| compound | space group | system | theory | remark | result | expt. |
|---|---|---|---|---|---|---|
| monoclinic La4As3Se | P2/c | neutral As-on-Se antisite, 32-atom cell, from the pure elements | HSE06 hybrid DFT | doubtful: it includes the strain energy of another functional's geometry | formation energy 1.03 eV | - |
| YBr3 | R-3 | - | r²SCAN+D3(BJ)-ATM | - | mean electron effective mass 1.67 m_e | - |
| (110)-oriented tetragonal Al2CuCoRu2 surface | P4/mmm | 6.1 Å film | MACE-MPA-0 (machine-learned potential) | - | surface energy 1.94 J/m2 | - |
| (100)-oriented tetragonal InPt2Y2 surface | P4/mbm | 7.7 Å film | SCAN+rVV10 | doubtful | density of states within about 0.2 eV of the Fermi level 0.639 states/eV per atom | - |
| SrCu3 | R-3m | (11-20) surface, 4.2 Å film | TASK | - | work function 3.18 eV | - |
| Sr3Mg2Au3Sn | Amm2 | (010) surface, 6.7 Å film | WC | - | density of states within about 0.2 eV of the Fermi level 0.536 states/eV per atom | - |
| tetragonal Ni2ZrSi2 | I4/mmm | In dopant on a Si site, 1 in 10 | HSE06 hybrid DFT | - | substitution energy 2.49 eV | - |
| (110)-oriented orthorhombic Cu2AgAu surface | Pmmm | 8.8 Å film | HSE06 hybrid DFT | - | calculated band gap 0.00 eV | - |
| monoclinic Ta7YSe4 | C2/m | close pair | r²SCAN+D3(BJ) | - | shortest distance between the two Y atoms 2.831 Å | - |
| (001)-oriented tetragonal InAs surface | P42/mnm | 6.5 Å film | rSCAN | doubtful: it includes the strain energy of another functional's geometry | surface energy 0.57 J/m2 | InAs (F-43m): surface energy = 0.43 J/m² (single crystal, (110) face, indentation) |
| monoclinic Mg3CaC6 | Pm | - | r2SCAN meta-GGA | - | mean electron effective mass 0.58 m_e | - |
| KRbCa2As2 | P4mm | - | r2SCAN meta-GGA | - | mean electron effective mass 0.26 m_e | - |
| cubic AlTi7 | Fm-3m | neutral Ti monovacancy (next to 12 Ti), 32-atom cell | r2SCAN meta-GGA | - | mean outward shift of the defect site's first shell of neighbours 0.046 Å; largest shift of a host atom 0.046 Å | - |
| trigonal PtHf2S4Se2 | P3m1 | neutral Pt-on-Hf antisite (next to 6 S), 36-atom cell, from the pure elements | rVV10 | - | formation energy 4.57 eV | - |
| (11-20)-oriented rhombohedral Au3RbSi surface | R3m | 6.8 Å film | r2SCAN meta-GGA | - | electron affinity 3.35 eV | - |
| (100)-oriented tetragonal BiAgBa surface | P4/nmm | 7.5 Å film | r²SCAN+D3(BJ)-ATM | - | calculated smallest direct gap 0.344 eV | - |
| CrAl2 | I41/amd | (001) surface, 11.5 Å film | PBEsol+DMFT | - | calculated band gap 0.00 eV | - |
| monoclinic ZrMnLi2Se4 | P2/m | - | HSE06 hybrid DFT | not the ground state | largest spin moment on one atom 4.591 μB | - |
| monoclinic MoWSSe3 | P2/m | Bi dopant on a Se site (site 3 of 3), 1 in 12 | HSE03 | doubtful | net spin moment of the cell 0.253 μB; largest spin moment on one atom 0.112 μB | - |
| YCu4P2 | P42/mnm | neutral Cu-on-Y antisite, 28-atom cell, from the pure elements | N12 | doubtful: it includes the strain energy of another functional's geometry | formation energy 4.20 eV | - |
| rhombohedral Bi2ScNaO6 | R3 | Te dopant on a Bi site (site 1 of 2), 1 in 8 | DFT-LDA | doubtful | calculated widest gap near the Fermi level 0.876 eV | - |
| tetragonal WV2 | I4/mmm | - | r²SCAN+rVV10 | - | density of states within about 0.4 eV of the Fermi level 1.163 states/eV per atom | - |
| TaMo2WSe8 | Pmm2 | - | rev-vdW-DF2 | - | calculated band gap 0.00 eV | - |
| Ag5Cu | Cm | (010) surface, 4.2 Å film | HSE06 hybrid DFT | doubtful | density of states within about 0.2 eV of the Fermi level 0.196 states/eV per atom | - |